First-principles data

monoclinic Mo3Bi2Te3(20-1) slab in P2_1/m, No. 11 by r2SCAN+rVV10 (remark: perhaps lowered by a distortion) → surface energy per unit area 0.23 J m⁻²
trigonal Zr3Sc2Te6(10-10) slab in P-31m, No. 162 by r2SCAN+rVV10 → surface energy per unit area 0.81 J m⁻²
cubic IrAlSr2O6(331) slab in Fm-3m, No. 225 by r²SCAN → surface energy per unit area 1.54 J m⁻²
rhombohedral BeZnSiO4(01-12) slab in R-3, No. 148 by r²SCAN → surface energy per unit area 1.13 J m⁻²
wulfenite (PbMoO4) in I41/a, (112) surface by r²SCAN → surface energy per unit area 0.34 J m⁻²
orthorhombic TaTiGdCaO7(112) slab in Imma, No. 74 by r²SCAN → surface energy per unit area 1.45 J m⁻²
Ge5Te6 in Cc, (110) surface by r²SCAN → surface energy per unit area 0.18 J m⁻²
orthorhombic In3Mg3Pb3Na2KSe12(310) slab in Imma, No. 74 by r²SCAN → surface energy per unit area 0.27 J m⁻²